Computed values

Q: What does LDA give for Ti2CN [P4/mmm]?
A: The density of states within about 0.2 eV of the Fermi level is 0.303 states/eV per atom and the mean Fermi velocity is 6.149 10⁵ m/s.

Task: estimate the r²SCAN result for a sheet of TiSeTe.
Answer: density of states within about 0.2 eV of the Fermi level 0.316 states/eV per atom and mean in-plane Young's modulus of the sheet 54.60 N/m

Q: What does r²SCAN give for Zr3TaAl2C2 [P3m1] (+0.75% uniaxial strain along [0001])?
A: The density of states within about 0.2 eV of the Fermi level is 0.340 states/eV per atom, the energy relative to the unstrained cell is 0.552 meV/atom and the uniaxial stress, positive in tension is 1.491 GPa.

Q: What does GGA-PBE give for NbTaC2 [R-3m]?
A: The density of states within about 0.2 eV of the Fermi level is 0.336 states/eV per atom and the mean Fermi velocity is 7.475 10⁵ m/s.

Task: estimate the GGA-PBE result for Cr6Cu2CN [Fm-3m] (+3.6% biaxial strain in the (111) plane).
Answer: density of states within about 0.2 eV of the Fermi level 1.386 states/eV per atom and energy relative to the unstrained cell 23.93 meV/atom

Q: What does GGA-PBE give for fluorite-type LuH2 [Fm-3m]?
A: The density of states within about 0.2 eV of the Fermi level is 0.195 states/eV per atom, the mean Fermi velocity is 7.173 10⁵ m/s, the shear modulus (Hill average) is 62.58 GPa, the Young's modulus (Hill average) is 153.1 GPa, the elastic constant C11 is 152.6 GPa and the elastic constant C12 is 61.89 GPa.

Q: What does LDA (VWN) give for 1T-PtSe2 [P-3m1] (-3% uniaxial strain along [1-100], other dimensions held)?
A: The density of states within about 0.2 eV of the Fermi level is 0.262 states/eV per atom.

Task: estimate the GGA-PBEsol result for Fe5Co4Pd [P4/mmm] (-0.5% biaxial strain in the (001) plane).
Answer: density of states within about 0.2 eV of the Fermi level 0.749 states/eV per atom, spin polarisation near the Fermi level -63.74 %, largest spin moment on one atom 2.835 μB, energy relative to the unstrained cell 0.445 meV/atom and mean in-plane stress, positive in tension -1.074 GPa

Task: estimate the GGA-PBEsol result for rutile-type TaO2.
Answer: density of states within about 0.2 eV of the Fermi level 0.391 states/eV per atom

Q: What does rSCAN give for ScPd5 [F-43m]?
A: The density of states within about 0.2 eV of the Fermi level is 0.781 states/eV per atom.

Q: What does GGA-PBEsol give for CuCo2CrO4 [C2/m] (+1% biaxial strain in the (001) plane)?
A: The density of states within about 0.2 eV of the Fermi level is 0.253 states/eV per atom, the spin polarisation near the Fermi level is 11.96 %, the largest spin moment on one atom is 3.315 μB, the energy relative to the unstrained cell is 2.060 meV/atom and the mean in-plane stress, positive in tension is 3.483 GPa.

Task: estimate the rev-vdW-DF2 result for SbBN2 [Pmma] (on the lattice of AlBN2).
Answer: density of states within about 0.2 eV of the Fermi level 0.259 states/eV per atom

Q: What does WC give for Co4Ni3Cu [Pmmm]?
A: The density of states within about 0.2 eV of the Fermi level is 1.146 states/eV per atom, the spin polarisation near the Fermi level is -72.85 % and the largest spin moment on one atom is 1.615 μB.

Task: estimate the GGA-PBE result for In2AlBi3 [P3m1] (remark: doubtful).
Answer: density of states within about 0.2 eV of the Fermi level 0.065 states/eV per atom

Task: estimate the LDA result for In2GaAs2Sb [P3m1] (+3.6% shear strain between [1-100] and [0001]).
Answer: density of states within about 0.2 eV of the Fermi level 0.071 states/eV per atom

Task: estimate the GGA-PBEsol result for CoPtNi2Si4 [Pm] (+0.8% uniaxial strain along [100]).
Answer: density of states within about 0.2 eV of the Fermi level 0.274 states/eV per atom, energy relative to the unstrained cell 0.383 meV/atom and uniaxial stress, positive in tension 1.059 GPa